We ran HSE on a cobalt atom occupying an aluminum lattice site in zinc blende AlN (12.5% Co doping) and found that its total spin magnetic moment of the cell is 4 Bohr magnetons and its maximum local spin moment is 2.900 Bohr magnetons.